Calculated properties

r²SCAN with the gap of HSE06, with independent particles predicts that Fe7TaO12 (Cc) has a film's extinction coefficient k at 193 nm of 1.28 and a film's refractive index n at 193 nm of 1.94.
r²SCAN+rVV10 predicts that Pt2SnS6 (P-3m1) has a density of 6.42 g/cm³, an energy above competing phases of 27 meV/atom and a cohesive energy of 4.26 eV/atom.
r²SCAN+U gives Rb4FeCrO8 (P21/m) a volume of 18.4 Å³/atom.
HSE06 predicts that RbAgSe2 (P4/mbm) has a theoretical band gap of 1.14 eV.
r²SCAN gives the LiLa2Mg16(10-14) surface (R3m) a surface energy of 0.87 J/m2.
r²SCAN+rVV10 predicts that ZnIn2Mo3N6 (R3m) has a shear modulus of 92 GPa and a Young's modulus of 241 GPa.
r²SCAN+rVV10 gives NaCa2SbO (P4/mmm) a theoretical band gap of 1.00 eV.
r²SCAN predicts that Gd2AsO2 (P-1) has a density of 7.09 g/cm³, an energy above competing phases of 61 meV/atom and a cohesive energy of 6.21 eV/atom.